Computed values

With GGA-PBE, we obtain for SnTiBa2O6 in Fm-3m, cubic (biaxially strained by -0.8% in the (001) plane) an average volume per atom of 14 Å^3/atom.

With PBE+D3(BJ), we obtain for PtSnS4 in P2/m, monoclinic (biaxially strained by +0.5% in the (100) plane) an average volume per atom of 20 Å^3/atom.